Simulation summary

Ta2VCN2 (P3m1)
functional: PBE
unit-cell edge length a: 2.934 Å
unit-cell parameter c: 8.426 Å
density: 11.98 g/cm3
mean distance to the closest neighbouring atom: 2.179 Å
average distance from V to its 6 nearest neighbors: 2.151 Å

ordered AlSe0.5S0.5, Se-site Sb in a sheet, 1/9 substitution
functional: PBE+D3(BJ)
remark: doubtful
net spin magnetic moment per cell: 0.999 Bohr magnetons

tetragonal TiSnBa2O6 (P4/mmm)
functional: rigid-ion Morse (force field)
G_Hill: 90.28 GPa
isotropic Young's modulus in the Voigt–Reuss–Hill (VRH) scheme: 227.6 GPa
stiffness matrix element C11: 296.7 GPa
stiffness matrix element C12: 68.20 GPa
stiffness matrix element C13: 112.5 GPa
stiffness matrix element C33: 245.9 GPa

cubic Ta (Im-3m), Nb at a substitutional site, 1/32 substitution
functional: PBEsol
density of states within about 0.4 eV of the Fermi energy: 1.306 states/eV per atom

tetragonal AlGaScN3 (I4mm)
functional: CHGNet 0.3.0 (machine-learned potential)
volume per atom: 10.1 Å^3/atom

Ba4Sn2TiNbO12 (I4/mmm)
functional: SevenNet-l3i5 (machine-learned potential)
G_Hill: 84.20 GPa
isotropic Young's modulus in the Voigt–Reuss–Hill (VRH) scheme: 207.5 GPa
highest zone-center phonon frequency of the computed cell: 634.7 cm⁻¹
formation energy referenced to the P4/mmm phases of Ba2SnTiO6 and Ba2SnNbO6: -14.90 meV/atom

CeIr2P2 (P4/nmm), (100) surface, 4.1 Å film
functional: PET-OMat-S (machine-learned potential)
specific surface energy: 1.12 J m⁻²

rhombohedral RbCsSBr3I3 (R3m)
functional: PBEsol
volume per atom: 35.4 Å^3/atom

tetragonal ordered AlAs0.5Sb0.5 (P-4m2), Al-site Mg, 1/16 substitution
functional: r²SCAN
unit-cell edge length a: 4.195 Å
unit-cell parameter c: 5.973 Å
mean dopant-site bond length (CN = 4): 2.672 Å
relative variation of the volume per atom: 0.767 %

hexagonal Cu3Zn2Sr (P6/mmm)
functional: PET-OMAD-S (machine-learned potential)
volume per atom: 16.3 Å^3/atom

rhombohedral NbSTe (R3m), 2D form, 1-layer-thick film
functional: optB86b-vdW
remark: doubtful
vacuum work function: 5.07 eV

AgZr2, film with its surfaces parallel to the (001) planes, about 12 Å thick, with titanium in place of the outermost zirconium
functional: optB86b-vdW
calculated E_gap: 0.00 eV

tetragonal ZrO2 (P42/nmc), (100) slab, 10.8 Å thick
functional: HSE06@PBE
electron affinity χ: 1.57 eV
lab value: ZrO2 (phase not stated): electron affinity = 2.5 eV

Ag2GeS3 (Cmc21), (100) surface, 11.7 Å film
functional: LAK
remark: doubtful: it includes the strain energy of another functional's geometry
specific surface energy: 0.26 J m⁻²

rhombohedral ordered FeTe1.75S0.25 (R3)
functional: PET-OMat-S (machine-learned potential)
K_0: 103 GPa

tetragonal LaSi2NbO8 (I-4m2)
functional: PBEsol
K_0: 183 GPa